Crystal  System  Theory  Remark  E_a from the adsorbed reactant [eV]
the reaction ring-C5* → CCCCC* on Mo(321)  ring-C5: a ring of bare carbon atoms  optB88-vdW//rev-vdW-DF2  the same calculation in rev-vdW-DF2 missed its lab check  0.36
elementary step Ru(CH₂CHCHCH₂)* + * → Ru(CH₂CHCHCH)* + H* on Ru(0001)  -  optB88-vdW//rev-vdW-DF2  the same calculation in rev-vdW-DF2 missed its lab check  0.40